Simulation summary

r2SCAN+rVV10 gives a shorted capacitor of polar (Pca21) Hf0.5Zr0.5O2 (001) on Ti-ended TiN(111) and under Ta-ended TaN(111) (8 cation planes thick, ordered alloy, rock-salt TiN and rock-salt TaN strained to fit the film, abrupt single-domain model, polarization counted from cubic fluorite, polarized toward the top interface, planes counted from the interface that the polarization points away from) (remark: not checked against measurements) a g(E_F) for cation layer 7 of 0.0080 per eV per cation and a g(E_F) for cation layer 8 of 0.19 per eV per cation.
r2SCAN+rVV10 gives a ferroelectric o-phase (Pca21) ZrO2 (001) layer between two grounded W (110) contacts (8 cation planes thick, bcc W strained to fit the film, abrupt single-domain model, polarization counted from cubic fluorite, with 1 O added for each outermost cation at its top interface, polarized toward the top interface, planes counted from the interface that the polarization points away from) (remark: not checked against measurements) a g(E_F) for cation layer 7 of 0.0027 per eV per cation and a g(E_F) for cation layer 8 of 0.052 per eV per cation.